Computed values

We ran rev-vdW-DF2//r²SCAN+rVV10 on the reaction RuCp2 → C10H9Ru* + H* (by C-H scission; RuCp2 = bis(cyclopentadienyl)ruthenium) at a full inhibitor layer of pyridine (bound by pyridine → pyridine*; 2.5 per nm²), less one molecule per cell, on clean (0001) surface of ruthenium (supercell area of 1.57 nm²) (remark: not checked against measurements) and found that its adsorbed-product state energy with respect to the isolated reactants is -0.98 eV.
When the reaction CH3* → CH2* + H* on Al/Ni-terminated NiAl(110) precovered with 5.3 CH3 per nm² (A = 0.94 nm²) is calculated with rev-vdW-DF2 (remark: not checked against measurements), the reaction energy relative to isolated adsorbed species, without coadsorbate interactions is 0.27 eV.